DFT results

* TaWIrPt5 [Amm2]: HSE06 formation energy per atom -0.54 eV per atom
* orthorhombic intermetallic Ni2AgCu6Sn3 [Imm2]: PBEsol formation energy per atom -0.02 eV per atom
* tetragonal intermetallic Zr4RuCo [I422]: PBEsol formation energy per atom -0.32 eV per atom
* tetragonal intermetallic Mn2PdFe9 [P4/mmm]: SevenNet-l3i5 (machine-learned potential) formation energy per atom -0.02 eV per atom
* LaMn2 [Fd-3m]: mBEEF (remark: not the ground state) formation energy per atom 0.17 eV per atom
* orthorhombic strontium lutetium indium telluride Sr2LuInTe4 [Imma], C2/m site ordering, fraction of unlike pairs = 62%: AM05 (remark: doubtful: it includes the strain energy of another functional's geometry) formation energy per atom -1.21 eV per atom
* CrPt6As [P4/mmm]: PET-OMat-S (machine-learned potential) formation energy per atom -0.13 eV per atom
* tetragonal magnesium scandium selenide Mg4ScSe5 [I4/mmm]: BLYP (remark: doubtful: it includes the strain energy of another functional's geometry) formation energy per atom -1.40 eV per atom
* Cd2Zn5S5Se2 [R3m]: PBEsol formation energy per atom -0.70 eV per atom
* Cs3Na3P2 [P3m1]: MACE-MPA-0 (machine-learned potential) formation energy per atom -0.24 eV per atom
* triclinic C8H6Br4 [P-1]: r²SCAN+D3(BJ) formation energy per atom -0.12 eV per atom
* tetragonal yttrium manganese nickel antimonide Y2MnNi4Sb3 [P-4m2]: PBEsol formation energy per atom -0.57 eV per atom